Mo3Si (No. 223), phosphorus interstitial, alternative low-energy site, P coordinated by 5 Mo and 2 Si, 1.22 Å from the nearest ideal Mo position, with host Mo displaced off-lattice / r²SCAN / shortest P-Mo distance 2.14 Å / shortest P-Si distance 2.39 Å